a-HfO2 with an OH site density of 6.7 sites/nm², reaction Hf(NMe2)4 → HfC8H24N4(H)* (in which the surface's O-H bond parts, with what it took from the surface in brackets; Hf(NMe2)4 = tetrakis(dimethylamido)hafnium) at a full inhibitor layer of butanoic acid (bound by nPrCOOH + OH* → C4H7O2* + H2O; 5.0 per nm²), less one molecule per cell,, supercell area of 1.19 nm² by ωB97M-V//r2SCAN+rVV10 (remark: not checked against measurements; a product has no bond to the surface, and might desorb; one patch of a glass that a learned potential made) -> reaction energy (from the separated reactants to the adsorbed products) -0.20 eV
pristine TiN(100), reaction [C8H17O3P]H* + RuO4 → [C8H17O3P]RuO3(OH)* at a full inhibitor layer of octylphosphonic acid (bound by OctPO3H2 → PC8H18O3* + ½ H2; 5.0 per nm²), supercell area of 1.78 nm² by optB88-vdW//r2SCAN+rVV10 (remark: not checked against measurements; its electronic state is in doubt) -> reaction energy (from the separated reactants to the adsorbed products) -4.01 eV
α-cristobalite SiO2(101) with 4.9 NH2 per nm², reaction N-H* + Ru(tmm)(CO)3 → N-Ru(CO)3(tmm·H)* (Ru(tmm)(CO)3 = tricarbonyl(trimethylenemethane)ruthenium), 1.63 nm² cell by HSE06-D3(BJ)//r2SCAN+rVV10 (remark: not checked against measurements; the slab has a lower form; the surface is metastable, as it has a lower form) -> reaction energy (from the separated reactants to the adsorbed products) -0.20 eV